| Compound | Space group | Case | Functional | Remark | a_iso(¹⁷O) [MHz] | Electron–nuclear dipolar coupling constant T for ¹⁷O (A∥ = A_iso + 2T) [MHz] | Quadrupolar coupling constant χ of oxygen-17 [MHz] | EFG asymmetry (Vxx − Vyy)/Vzz | Spin density integrated over the atom's Voronoi cell [electrons] | PAW-sphere s spin population of the atom [electrons] |
|---|---|---|---|---|---|---|---|---|---|---|
| HfO2 | Pca21 | C on O's site next to Ti on Hf's site, charge +1, spin 1/2, on the O site with 3 Hf at a mean 2.10 Å, about C1 symmetry, nucleus: O with 3 Hf at 2.12 to 2.22 Å and 1 Ti at 2.19 Å, 2.91 Å from the atom with the most spin | HSE06 hybrid DFT | this charge is never the stable one; the electron may be partly the host's own | -7.41 | -2.17 | -1.59 | 0.40 | 0.017 | 0.001 |